DFT results

Formula	Symmetry	Theory	Result
KCoCrSe3	P21/m	r2SCAN	electron effective mass along b 1.2 m_0; electron effective mass at 3° from the normal to the ab plane 23 m_0
orthorhombic yttrium diselenide	Immm, no. 71	r2SCAN+rVV10	electron effective mass along b 0.13 m_0; electron effective mass m<sub>e</sub>* along the c direction 4.1 m_0; m<sub>e</sub>* along a 11 m_0
monoclinic lead manganite	C2/c, no. 15	r2SCAN+U	electron effective mass along b 5.6 m_0; electron effective mass along a direction 7° from [001] 5.7 m_0; electron eff. mass (7° off the (100) normal) 9.9 m_0
monoclinic Ba<sub>3</sub>LaV<sub>3</sub>O<sub>12</sub>	Cm, no. 8	r2SCAN	electron effective mass along b 2.4 m_0; m<sub>e</sub>* (⊥ bc) 14 m_0
tetragonal Ca<sub>3</sub>SnS<sub>4</sub>	P4/mmm, no. 123	r2SCAN	m<sub>e</sub>* in the ab plane 0.11 m_0; electron effective mass m<sub>e</sub>* along the c direction 10 m_0
monoclinic TlCrBr<sub>4</sub>	C2/c, no. 15	r2SCAN+U+rVV10	electron effective mass along b 1.4 m_0; m<sub>e</sub>* (⊥ bc) 1.6 m_0; electron effective mass m<sub>e</sub>* along the c direction 3.3 m_0
monoclinic MnN<sub>2</sub>F<sub>4</sub>	C2/m, no. 12	r2SCAN+U+rVV10	electron effective mass along b 5.4 m_0
trigonal Cs<sub>3</sub>Sc(AsO<sub>4</sub>)<sub>2</sub>	P-3m1, no. 164	r2SCAN	m<sub>e</sub>* in the ab plane 0.56 m_0; electron effective mass m<sub>e</sub>* along the c direction 1.4 m_0